Calculated properties

Within PBEsol, Hg₄Zn₆Te₅SSe₄ in Pm (remark: doubtful: it includes the strain energy of another functional's geometry) is found to have an energy of mixing from Hg2Zn3S3Se2 and Hg2Zn3Te3Se2 in the R3m structure of 6.045 meV/atom.